Hf2Pt3S7Se3 (Cm, monoclinic), 2D slab, 2L | HSEsol+SOC (remark: doubtful) | electron affinity: 4.6 eV
Mg2HgS3(0 1 0) slab (Fdd2, orthorhombic), 18.2 Å thick | PBEsol+D3 | electron affinity: 4.3 eV
ordered Ga0.6Al0.4Sb(1 0 0) slab (C2, monoclinic), 9.7 Å thick | rev-vdW-DF2 | electron affinity: 4.3 eV
strontium nickelate(10-10) slab (P6_3mc, hexagonal), 4.6 Å thick | PBEsol | electron affinity: 2.9 eV
NaBeP(11-20) slab (P-6m2, hexagonal), 14.6 Å thick | r²SCAN | electron affinity: 3.3 eV
ScSeS(1 0 0) slab (P-1, triclinic), 11.2 Å thick | PBEsol | electron affinity: 4.1 eV
InMnI3(1 1 0) slab (C2/m, monoclinic), 8.5 Å thick | BEEF-vdW (remark: not the ground state) | electron affinity: 4.7 eV
ZrTaN3(1 0 0) slab (Pnma, orthorhombic), 5.7 Å thick | PBEsol | electron affinity: 4.4 eV